Computed values

Formula; Symmetry; Functional; Hole effective mass mh* harmonically averaged over directions [m₀]
Pb4Mg2Se4TeS; Amm2; PBEsol; 0.178